Relaxed structures from a DFT study of Ni on Ga's site at the Ga core of the 30° Shockley partial in GaAs (F-43m)

They can include metastable forms and reference structures, such as a clean host or a free molecule. Learned potentials proposed many of the starting structures, and made any amorphous part.

The defect in the dipole's cell (As288Ga287Ni, net moment 3 μB), relaxed in r2SCAN:
576
Lattice="21.4436 -19.6645 0.9696 20.3312 19.6645 -0.8532 0 0 16.0337" pbc="T T T"
As 12.494 9.411 -0.36
Ga 28.723 10.221 -0.287
As 17.197 6.134 -0.183
As 24.153 6.119 -0.152
Ga 19.518 6.942 -0.151
Ga 26.46 6.931 -0.206
As 19.49 9.395 -0.164
As 26.427 9.384 -0.21
Ga 14.83 10.218 -0.233
Ga 21.807 10.207 -0.158
As 14.855 12.679 -0.207
Ga 24.116 13.475 -0.151
As 21.915 2.85 -0.071
Ga 17.263 3.683 -0.117
Ga 24.222 3.665 -0.097
As 21.806 12.661 -0.123
Ga 17.187 13.489 -0.133
As 24.138 15.931 -0.076
Ga 22.029 0.398 0.047
As 17.251 15.945 -0.048
Ga 19.582 16.778 -0.021
As 12.971 -0.456 0.143
Ga 15.216 0.415 0.054
Ga 26.874 -2.821 0.241
Ga 12.988 -2.918 0.288
As 29.294 -6.932 0.403
As 31.634 -3.574 0.403
Ga 10.73 -6.307 0.47
Ga 31.62 -6.057 0.499
As 10.758 -3.897 0.477
As 8.393 -7.01 0.596
Ga 6.101 -2.902 0.72
Ga 33.992 -2.809 0.857
As 6.14 -0.427 0.86
Ga 3.902 0.443 0.966
As 41.222 -0.423 1.098
Ga 38.932 0.413 1.157
As 4.22 2.886 1.204
As 34.154 -0.364 1.262
Ga 6.582 3.689 1.268
As 6.637 6.146 1.37
Ga 34.489 3.75 1.502
As 34.526 6.191 1.534
Ga 8.982 6.933 1.558
Ga 11.328 10.258 1.618
As 11.428 2.81 1.684
As 32.19 2.996 1.676
As 13.69 6.133 1.722
Ga 29.907 6.989 1.667
As 29.892 9.43 1.693
As 9.583 -0.622 1.765
Ga 13.744 3.677 1.799
Ga 27.694 3.652 1.817
As 27.626 6.117 1.782
Ga 16.019 6.948 1.806
As 16.001 9.404 1.785
As 22.962 9.388 1.842
Ga 18.327 10.214 1.838
Ga 25.273 10.198 1.804
As 25.264 12.65 1.835
As 30.008 -0.384 1.896
As 18.434 2.857 1.911
As 25.388 2.85 1.908
Ga 20.748 3.67 1.92
As 20.681 6.123 1.862
Ga 22.995 6.934 1.852
As 18.34 12.67 1.874
Ga 20.66 13.487 1.893
As 23.227 -0.419 2.045
Ga 25.536 0.396 1.989
As 20.71 15.943 1.976
Ga 23.026 16.774 1.958
As 16.279 -0.415 2.115
Ga 11.767 0.397 2.076
Ga 18.578 0.409 2.071
As 18.731 -16.788 2.206
Ga 21.042 -15.956 2.174
As 21.045 -3.684 2.191
Ga 16.41 -2.868 2.217
Ga 23.358 -2.868 2.191
As 21.107 -13.501 2.251
Ga 16.498 -12.668 2.31
Ga 23.427 -12.682 2.261
As 16.503 -10.219 2.334
As 23.451 -10.225 2.29
Ga 18.812 -9.404 2.29
Ga 25.776 -9.409 2.333
As 18.791 -6.952 2.274
As 25.77 -6.952 2.307
Ga 21.103 -6.136 2.257
As 14.117 -3.705 2.307
As 28.058 -3.671 2.283
Ga 30.373 -2.788 2.334
Ga 32.148 0.65 2.335
Ga 14.156 -6.159 2.352
Ga 28.096 -6.126 2.38
Ga 9.557 -3.011 2.408
As 30.449 -10.255 2.485
Ga 11.876 -9.445 2.465
As 11.862 -7.001 2.495
As 32.792 -6.931 2.537
Ga 7.235 -6.203 2.615
As 7.252 -3.758 2.67
Ga 7.494 0.415 2.747
Ga 35.134 -6.147 2.756
As 35.188 -3.69 2.839
Ga 37.543 -2.889 2.934
As 2.832 -0.425 2.975
Ga 0.548 0.421 3.035
As 37.781 -0.434 3.141
Ga 35.498 0.373 3.227
As 7.797 2.829 3.26
As 35.618 2.858 3.454
Ga 10.171 3.589 3.61
As 10.164 6.074 3.595
Ga 33.377 6.988 3.559
Ga 31.074 3.846 3.685
As 31.049 6.26 3.677
Ga 12.493 6.934 3.701
As 12.494 9.409 3.651
Ga 28.738 10.218 3.718
As 14.928 2.856 3.847
As 28.835 2.859 3.834
As 17.191 6.127 3.827
Ga 26.47 6.935 3.795
As 19.491 9.394 3.844
As 26.435 9.39 3.794
Ga 14.827 10.223 3.777
As 14.846 12.685 3.805
As 21.921 2.853 3.933
Ga 17.255 3.673 3.895
Ga 24.225 3.668 3.905
As 24.162 6.122 3.853
Ga 19.514 6.939 3.859
Ga 21.809 10.209 3.85
As 21.817 12.666 3.884
Ga 17.179 13.49 3.881
Ga 24.131 13.485 3.857
As 24.182 15.945 3.93
Ga 22.068 0.403 4.041
Ga 28.91 0.38 3.962
As 17.233 15.946 3.972
Ga 19.561 16.776 3.993
As 19.771 -0.417 4.064
As 26.626 -0.423 4.051
Ga 15.059 0.411 4.088
As 22.184 -16.782 4.172
Ga 17.58 -15.962 4.228
Ga 24.513 -15.951 4.184
As 17.579 -3.689 4.218
As 24.532 -3.691 4.22
Ga 19.881 -2.868 4.186
As 12.734 -0.435 4.199
As 17.639 -13.504 4.297
As 24.584 -13.496 4.269
Ga 19.949 -12.682 4.263
Ga 26.916 -12.683 4.333
As 19.965 -10.226 4.292
Ga 22.282 -9.409 4.29
As 15.329 -6.964 4.341
As 22.266 -6.955 4.271
Ga 17.632 -6.141 4.28
Ga 24.587 -6.143 4.296
Ga 12.941 -2.885 4.3
Ga 26.851 -2.866 4.25
As 13.05 -10.241 4.437
As 26.951 -10.221 4.352
Ga 15.349 -9.412 4.351
As 29.298 -6.932 4.41
As 31.657 -3.585 4.403
Ga 29.285 -9.404 4.461
Ga 10.672 -6.144 4.487
Ga 31.628 -6.067 4.503
As 10.638 -3.664 4.5
As 8.385 -6.997 4.604
Ga 6.17 -2.903 4.722
Ga 34.034 -2.849 4.849
As 6.416 -0.438 4.818
Ga 4.089 0.417 4.938
Ga 32.225 0.64 4.859
As 41.148 -0.424 5.126
Ga 38.859 0.416 5.197
As 4.249 2.874 5.202
As 34.362 -0.429 5.252
Ga 6.597 3.678 5.261
As 6.647 6.14 5.366
Ga 34.508 3.749 5.478
As 34.533 6.19 5.541
As 32.223 2.97 5.628
Ga 8.987 6.932 5.559
Ga 11.328 10.259 5.627
As 11.386 2.787 5.715
As 13.678 6.117 5.736
Ga 29.904 7 5.71
As 29.891 9.438 5.715
Ga 13.725 3.653 5.817
Ga 27.671 3.678 5.826
As 27.619 6.134 5.798
Ga 16.011 6.938 5.815
As 15.998 9.397 5.791
As 22.962 9.385 5.85
Ga 18.326 10.209 5.845
Ga 25.272 10.191 5.811
As 25.259 12.643 5.848
As 30.221 -0.362 5.943
As 18.441 2.858 5.917
As 25.376 2.853 5.919
Ga 20.753 3.67 5.927
As 20.684 6.122 5.868
Ga 22.997 6.932 5.857
As 18.343 12.666 5.878
Ga 20.663 13.486 5.896
Ga 18.598 0.408 6.042
Ga 25.486 0.4 6.047
As 20.717 15.943 5.973
Ga 23.033 16.78 5.951
As 16.305 -0.42 6.061
As 23.195 -0.423 6.076
As 18.715 -16.786 6.219
Ga 21.031 -15.955 6.187
As 21.041 -3.687 6.206
Ga 16.412 -2.872 6.211
Ga 23.352 -2.873 6.205
As 21.101 -13.499 6.261
Ga 16.502 -12.668 6.317
Ga 23.421 -12.676 6.271
As 16.503 -10.218 6.347
As 23.45 -10.22 6.298
Ga 18.811 -9.405 6.302
Ga 25.776 -9.405 6.344
As 18.788 -6.952 6.288
As 25.775 -6.948 6.315
Ga 14.162 -6.162 6.346
Ga 21.1 -6.139 6.27
As 14.12 -3.709 6.285
As 28.072 -3.661 6.29
Ga 30.399 -2.792 6.323
Ga 11.628 0.386 6.273
Ga 11.877 -9.446 6.441
As 11.866 -7.004 6.437
Ga 28.103 -6.121 6.386
As 30.451 -10.256 6.492
As 32.789 -6.93 6.55
Ga 7.229 -6.216 6.633
Ga 9.524 -3.009 6.625
As 7.226 -3.775 6.715
Ga 35.129 -6.145 6.776
As 35.173 -3.685 6.875
As 2.869 -0.417 6.914
Ga 7.352 0.435 6.948
Ga 37.524 -2.877 6.955
Ga 0.578 0.421 6.99
As 37.694 -0.416 7.194
As 9.518 -0.615 7.256
Ga 35.397 0.449 7.32
As 7.759 2.855 7.289
As 35.596 2.904 7.477
Ga 10.149 3.607 7.632
As 10.155 6.086 7.607
Ga 33.371 6.991 7.566
Ga 31.085 3.715 7.676
As 31.072 6.171 7.677
Ga 12.489 6.938 7.711
As 12.493 9.412 7.66
Ga 28.725 10.221 7.73
As 28.813 2.879 7.839
As 17.198 6.134 7.834
Ga 26.459 6.933 7.811
As 26.428 9.385 7.807
Ga 14.83 10.218 7.784
As 14.854 12.679 7.811
Ga 28.997 0.434 7.92
As 21.915 2.85 7.946
As 14.95 2.854 7.854
Ga 17.264 3.683 7.9
Ga 24.221 3.667 7.92
As 24.153 6.119 7.865
Ga 19.519 6.941 7.866
As 19.491 9.395 7.853
Ga 21.808 10.206 7.859
As 21.807 12.661 7.894
Ga 17.187 13.49 7.884
Ga 24.117 13.474 7.866
As 24.139 15.929 7.941
As 26.697 -0.412 8.037
As 17.25 15.946 7.969
Ga 19.581 16.779 7.996
As 19.727 -0.416 8.084
Ga 15.218 0.415 8.072
Ga 22.03 0.398 8.065
As 22.192 -16.783 8.171
Ga 17.577 -15.958 8.244
Ga 24.521 -15.954 8.182
As 17.562 -3.685 8.229
As 24.541 -3.685 8.228
Ga 19.867 -2.867 8.196
As 12.972 -0.456 8.16
As 17.637 -13.501 8.309
As 24.587 -13.499 8.268
Ga 19.948 -12.681 8.274
Ga 26.922 -12.693 8.334
As 19.968 -10.225 8.301
Ga 22.284 -9.408 8.3
As 22.272 -6.953 8.28
Ga 17.619 -6.139 8.29
Ga 24.592 -6.139 8.303
Ga 12.989 -2.917 8.305
Ga 26.861 -2.86 8.257
As 13.028 -10.223 8.446
As 26.951 -10.229 8.358
Ga 15.337 -9.412 8.36
As 15.313 -6.96 8.352
As 29.293 -6.935 8.42
As 31.641 -3.584 8.418
Ga 29.284 -9.408 8.469
Ga 10.731 -6.306 8.487
Ga 31.621 -6.065 8.515
As 10.759 -3.897 8.494
As 8.394 -7.01 8.613
Ga 6.101 -2.902 8.737
Ga 33.998 -2.808 8.876
As 6.14 -0.427 8.876
Ga 3.902 0.443 8.983
As 41.218 -0.422 9.113
Ga 38.926 0.413 9.171
As 4.22 2.886 9.221
As 34.155 -0.364 9.287
Ga 6.582 3.689 9.284
As 6.637 6.147 9.387
Ga 34.488 3.749 9.522
As 34.526 6.19 9.552
Ga 8.982 6.933 9.575
Ga 11.327 10.261 9.638
As 11.428 2.811 9.701
As 32.19 2.993 9.701
As 13.69 6.134 9.74
Ga 29.911 6.99 9.689
As 29.893 9.43 9.71
As 9.584 -0.622 9.782
Ga 13.745 3.677 9.816
As 27.624 6.131 9.807
Ga 16.019 6.948 9.823
As 16.002 9.404 9.802
Ga 25.274 10.197 9.822
As 18.436 2.857 9.929
As 25.384 2.853 9.929
Ga 20.75 3.67 9.939
Ga 27.681 3.675 9.868
As 20.682 6.122 9.88
Ga 22.996 6.934 9.871
As 22.963 9.387 9.86
Ga 18.328 10.214 9.855
As 25.265 12.649 9.852
As 18.34 12.671 9.89
Ga 20.66 13.487 9.909
As 30.03 -0.407 9.989
Ga 25.524 0.401 10.035
As 20.71 15.944 9.992
Ga 23.026 16.774 9.974
As 16.282 -0.414 10.133
As 23.222 -0.421 10.069
Ga 11.767 0.397 10.093
Ga 18.582 0.409 10.09
As 18.729 -16.788 10.222
Ga 21.041 -15.957 10.191
As 21.044 -3.685 10.209
Ga 16.411 -2.867 10.235
Ga 23.358 -2.871 10.212
As 21.106 -13.502 10.267
Ga 16.498 -12.669 10.328
Ga 23.426 -12.683 10.278
As 23.449 -10.227 10.307
Ga 18.811 -9.405 10.308
As 18.79 -6.952 10.291
As 25.767 -6.956 10.325
Ga 21.102 -6.137 10.275
As 14.118 -3.704 10.324
As 28.05 -3.677 10.305
Ga 30.37 -2.818 10.344
As 16.502 -10.219 10.351
Ga 25.774 -9.412 10.35
Ga 14.157 -6.158 10.369
Ga 28.092 -6.132 10.397
Ga 9.558 -3.011 10.425
Ga 32.164 0.649 10.392
As 30.449 -10.254 10.503
Ga 11.877 -9.443 10.483
As 11.863 -7 10.512
As 32.79 -6.925 10.559
Ga 7.235 -6.204 10.632
As 7.252 -3.758 10.687
Ga 35.134 -6.147 10.774
Ga 7.494 0.415 10.763
As 35.188 -3.69 10.859
Ga 37.544 -2.888 10.952
As 2.831 -0.425 10.991
Ga 0.546 0.421 11.05
As 37.783 -0.434 11.16
Ga 35.501 0.374 11.252
As 7.797 2.829 11.277
As 35.618 2.859 11.474
Ga 10.171 3.589 11.626
As 10.164 6.075 11.612
Ga 33.378 6.988 11.577
Ga 31.076 3.843 11.714
As 31.051 6.258 11.698
Ga 12.493 6.935 11.718
As 12.494 9.411 11.668
Ga 28.738 10.218 11.736
As 17.191 6.127 11.843
Ga 26.469 6.937 11.821
As 26.435 9.391 11.816
Ga 14.827 10.223 11.794
As 14.846 12.685 11.823
As 14.928 2.855 11.864
As 28.836 2.863 11.865
Ga 17.255 3.672 11.913
Ga 24.226 3.667 11.931
As 24.162 6.121 11.873
Ga 19.514 6.939 11.876
As 19.491 9.394 11.861
Ga 21.809 10.209 11.868
As 21.818 12.667 11.901
Ga 17.179 13.49 11.898
Ga 24.131 13.485 11.873
As 24.182 15.945 11.946
Ga 28.917 0.386 12.03
As 21.922 2.853 11.954
As 17.233 15.946 11.989
Ga 19.561 16.776 12.01
As 19.775 -0.416 12.085
As 26.631 -0.419 12.086
Ga 15.059 0.411 12.105
Ga 22.073 0.403 12.068
As 22.184 -16.782 12.188
Ga 17.58 -15.962 12.245
Ga 24.512 -15.951 12.201
As 17.58 -3.689 12.236
As 24.533 -3.689 12.24
Ga 19.882 -2.868 12.204
As 12.734 -0.435 12.216
As 17.639 -13.503 12.315
As 24.584 -13.496 12.286
Ga 19.949 -12.682 12.28
Ga 26.916 -12.681 12.35
As 19.966 -10.225 12.309
Ga 22.282 -9.408 12.307
As 22.266 -6.954 12.289
Ga 17.633 -6.141 12.297
Ga 24.587 -6.141 12.313
Ga 12.941 -2.885 12.317
Ga 26.852 -2.861 12.276
As 26.951 -10.22 12.369
Ga 15.349 -9.412 12.368
As 15.329 -6.964 12.358
As 29.297 -6.927 12.429
As 31.652 -3.562 12.428
As 13.05 -10.241 12.454
Ga 29.285 -9.401 12.479
Ga 10.672 -6.144 12.504
Ga 31.624 -6.051 12.526
As 10.638 -3.664 12.517
As 8.385 -6.997 12.621
Ga 6.17 -2.903 12.739
As 6.416 -0.438 12.834
Ga 34.038 -2.838 12.869
Ga 32.223 0.629 12.911
Ga 4.089 0.417 12.954
As 41.151 -0.424 13.143
Ga 38.863 0.417 13.215
As 4.249 2.874 13.218
As 34.371 -0.424 13.281
Ga 6.597 3.679 13.278
As 6.647 6.141 13.383
Ga 34.507 3.751 13.499
As 34.534 6.191 13.56
Ga 8.987 6.933 13.576
Ga 11.327 10.263 13.644
As 11.386 2.787 13.732
As 32.227 2.967 13.657
Ga 29.903 6.998 13.73
As 29.89 9.436 13.732
Ga 13.724 3.652 13.833
As 13.678 6.116 13.752
As 27.622 6.125 13.822
Ga 16.011 6.938 13.831
As 15.998 9.396 13.807
Ga 25.271 10.193 13.83
As 25.382 2.85 13.941
As 18.44 2.858 13.934
Ga 20.752 3.67 13.946
Ga 27.685 3.663 13.875
As 20.684 6.122 13.886
Ga 22.996 6.933 13.876
As 22.961 9.385 13.867
Ga 18.326 10.209 13.862
As 25.258 12.644 13.866
As 18.343 12.665 13.895
Ga 20.663 13.486 13.913
As 30.217 -0.295 14.039
As 20.717 15.943 13.99
Ga 23.033 16.78 13.968
As 16.304 -0.42 14.078
As 23.21 -0.42 14.102
Ga 18.596 0.408 14.06
Ga 25.512 0.397 14.098
As 18.716 -16.785 14.236
Ga 21.032 -15.954 14.203
As 21.043 -3.685 14.224
Ga 16.412 -2.873 14.228
Ga 23.355 -2.869 14.225
As 21.102 -13.498 14.277
Ga 16.503 -12.666 14.335
Ga 23.422 -12.674 14.288
As 23.452 -10.218 14.315
Ga 18.812 -9.403 14.319
As 18.789 -6.951 14.306
As 25.778 -6.943 14.333
Ga 21.101 -6.137 14.288
As 14.12 -3.71 14.302
As 28.077 -3.649 14.312
Ga 11.627 0.385 14.289
As 16.504 -10.217 14.364
Ga 25.778 -9.402 14.361
Ga 14.161 -6.163 14.363
Ga 28.106 -6.111 14.405
Ga 30.391 -2.746 14.353
As 30.451 -10.255 14.508
Ga 11.876 -9.447 14.458
As 11.866 -7.005 14.454
As 32.787 -6.924 14.567
Ga 9.524 -3.009 14.642
Ga 7.229 -6.216 14.65
As 7.226 -3.775 14.732
Ga 35.129 -6.143 14.792
As 35.174 -3.684 14.893
As 2.87 -0.417 14.93
Ga 37.525 -2.876 14.973
Ga 0.579 0.422 15.007
Ga 7.351 0.435 14.964
As 37.705 -0.416 15.215
As 9.517 -0.615 15.272
Ga 35.41 0.448 15.339
As 7.759 2.855 15.305
As 35.6 2.904 15.494
Ga 10.149 3.606 15.649
As 10.155 6.085 15.623
Ga 33.365 6.983 15.582
Ga 31.052 3.695 15.691
As 31.064 6.16 15.695
Ga 12.489 6.937 15.726
Ni 29.016 0.413 15.947
As 28.816 2.757 15.852
As 14.949 2.854 15.87
As 19.725 -0.416 16.1
As 26.806 -0.364 16.062
As 22.193 -16.782 16.188
Ga 24.522 -15.954 16.199
As 17.561 -3.686 16.246
As 24.553 -3.67 16.244
Ga 19.867 -2.867 16.212
Ga 17.579 -15.956 16.262
As 17.64 -13.499 16.326
As 24.588 -13.498 16.285
Ga 19.951 -12.679 16.291
As 19.971 -10.222 16.318
Ga 22.288 -9.403 16.317
As 22.278 -6.947 16.297
Ga 17.619 -6.14 16.307
Ga 24.6 -6.128 16.32
Ga 26.922 -12.692 16.351
As 26.952 -10.227 16.375
Ga 15.335 -9.415 16.377
As 15.312 -6.962 16.369
As 13.026 -10.228 16.463
Ga 29.284 -9.406 16.486
